Formula	System	Method	Remark	Defect charge q stable over the whole Si0.5Ge0.5 bandgap [e]
interstitial O at the interface between SiO2 and Si0.5Ge0.5(001) strained to the Si lattice	0.1-Å depth in Si0.5Ge0.5 relative to interface 1, 2 Si first neighbours at q = 0 versus 2 at q = -2	HISS	one site in one model; shallow levels aren't counted	0.00